Simulation summary

Formula & Case & Functional & Remark & E$_{mix}$ (reference: ZrSnTe$_{4}$ and ZrSnS$_{4}$ sheets of the same type) [meV per atom] \\
\hline
S$_{3}$SnTeZr & freestanding sheet & MACE-MPA-0 (machine-learned potential) & doubtful: the cell and its end members may not have kept one structure & -2.880 \\